r2SCAN+rVV10 run on charge-compensated Gd/Ge co-doped polar orthorhombic HfO2 (Pca2_1) with Gd on 12.5% and Ge on 6.25% of cation sites and vacancies on 3.12% of O sites, stress-free, one quasi-random Hf26Gd4Ge2O62 cell (remark: not checked against measurements) finished: average ion-clamped dielectric constant ε∞ = 4.58
HSE06 run on polar orthorhombic (Pca21) Hf0.5Zr0.5O2 with Ca on 6.25% of the cation sites and Nb on 12.5% of the cation sites, stress-free, one quasi-random Hf13Zr13Nb4Ca2O64 cell (remark: not checked against measurements) finished: average ion-clamped dielectric constant ε∞ = 4.64